When the (001) surface of RuPdSi2 [P21] (14.2 Å film) is calculated with PET-OMAD-S (machine-learned potential), the surface energy per unit area is 1.89 J m-2. We ran GGA-PBEsol on the (11-20) surface of GaBP<sub>2</sub> [No. 156] (3.5 Å film) and found that its surface energy per unit area is 0.56 J m-2. When the (110) surface of TiW6 [C2/m] (8.6 Å film) is calculated with GGA-PBEsol, the surface energy per unit area is 3.77 J m-2. When the (11-20) surface of Al<sub>2</sub>PAs [No. 160] (7.9 Å film) is calculated with vdW-DF-cx (remark: doubtful: it includes the strain energy of another functional's geometry), the surface energy per unit area is 1.03 J m-2. We ran DFT-LDA on the (110) surface of RuAl<sub>2</sub> [No. 225] (12.2 Å film) and found that its surface energy per unit area is 1.73 J m-2. When the (010) surface of SnSi<sub>3</sub>CGe<sub>3</sub> [No. 8] (3.8 Å film) is calculated with GGA-PBEsol, the surface energy per unit area is 0.89 J m-2. When the (11-20) surface of In3Al2P3As2 [R3m] (8.2 Å film) is calculated with GGA-PBEsol, the surface energy per unit area is 0.64 J m-2. We ran PBE+D4 on the (110) surface of Rb<sub>2</sub>BrI [No. 123] (10.6 Å film) (remark: doubtful: it includes the strain energy of another functional's geometry) and found that its surface energy per unit area is 0.12 J m-2. When the (10-10) surface of AgNiSn2 [P-3m1] (7.2 Å film) is calculated with PET-OMAD-S (machine-learned potential), the surface energy per unit area is 0.88 J m-2. We ran PET-OMat-S (machine-learned potential) on the (010) surface of TiPdSi2 [P21/m] (5.3 Å film) and found that its surface energy per unit area is 1.27 J m-2. We ran MACE-MPA-0 (machine-learned potential) on the (010) surface of β-cesium chromium trichloride (10.7 Å film) (remark: not the ground state) and found that its surface energy per unit area is 0.16 J m-2. We ran GGA-PBE on the (100) surface of MoTa [No. 65] (11.3 Å film) and found that its surface energy per unit area is 3.23 J m-2. We ran PET-OMat-S (machine-learned potential) on the (010) surface of MoWSi<sub>4</sub> [No. 65] (3.9 Å film) and found that its surface energy per unit area is 2.23 J m-2. When the (100) surface of MoTiN [No. 119] (8.5 Å film) is calculated with MACE-MPA-0 (machine-learned potential), the surface energy per unit area is 1.96 J m-2. We ran GGA-PBEsol on the (11-20) surface of In<sub>2</sub>PAs [No. 156] (6.3 Å film) and found that its surface energy per unit area is 0.57 J m-2. When the (100) surface of Pd5Cu2 [C2/m] (5.5 Å film) is calculated with WC (remark: doubtful: it includes the strain energy of another functional's geometry), the surface energy per unit area is 1.86 J m-2.